Calculated properties

Hg2AsBr [#160], in the unit cell of Hg2AsCl
functional: PBEsol
electronic DOS in a window of about ±0.2 eV centered on the Fermi energy: 0.137 states/eV per atom

TiNi2In [#225], ε_biax = +1.5% in the (001) plane, all other strains zero
functional: r2SCAN
electronic DOS in a window of about ±0.2 eV centered on the Fermi energy: 0.847 states/eV per atom
average band velocity magnitude at EF: 2.981 10⁵ m/s
E_strain: 6.098 meV per atom
avg. in-plane stress (+ = tension): 4.867 GPa

PtCo3Ge2Si2 [#6]
functional: rev-vdW-DF2
remark: doubtful: the average over energy may be far from the value at the Fermi level itself, and can even change the other way
electronic DOS in a window of about ±0.2 eV centered on the Fermi energy: 0.473 states/eV per atom

Zr4C3N [Pm-3m]
functional: PBE
electronic DOS in a window of about ±0.2 eV centered on the Fermi energy: 0.199 states/eV per atom
isotropic shear modulus μ (Hill approximation): 173.3 GPa
VRH-averaged elastic modulus E: 415.7 GPa
elastic tensor component C11: 482.8 GPa
elastic tensor component C12: 104.5 GPa
elastic tensor component C44: 163.4 GPa

Co2PdSi6 [#164]
functional: PBE
electronic DOS in a window of about ±0.2 eV centered on the Fermi energy: 0.257 states/eV per atom

NaFeAs [#129], uniaxial [001] strain of +2%, laterally clamped
functional: revPBE
remark: doubtful
electronic DOS in a window of about ±0.2 eV centered on the Fermi energy: 0.515 states/eV per atom

WReS2Se2 [#187], biaxial ε∥ = +1.5%, (0001) plane
functional: rev-vdW-DF2
electronic DOS in a window of about ±0.2 eV centered on the Fermi energy: 0.482 states/eV per atom
E_strain: 4.624 meV per atom
avg. in-plane stress (+ = tension): 2.448 GPa

CaRu2P2 [I4/mmm]
functional: PBE+D2
electronic DOS in a window of about ±0.2 eV centered on the Fermi energy: 0.286 states/eV per atom